At the hybrid DFT (HSE06) level, a vacant O site near the interface of SiO2 on both polar faces of Al0.25Ga0.75N (1.1 Å into the amorphous SiO2 from interface 2, the N face, (000-1), of Al0.25Ga0.75N against SiO2, total charge 0, reaction: Si-Si + H2O → Si-OH + H-Si) (remark: one path at one site in one model; the bonds that change differ from those named; an end point may not be fully relaxed; the path dips below its end; not checked against measurements) shows an energy of the final state relative to the neutral site alone and H2O in the gas of 0.10 eV.

At the HISS level, O vacancy near the amorphous Al2O3/amorphous SiO2 interface (0.9 Å into the amorphous SiO2 from interface 1, total charge 0, reaction: Si-Si + H2O → Si-OH + H-Si) (remark: one path at one site in one model; an end point may not be fully relaxed; the path dips below its end; the products have a lower arrangement; not checked against measurements) shows an energy of the final state relative to the neutral site alone and H2O in the gas of 0.51 eV.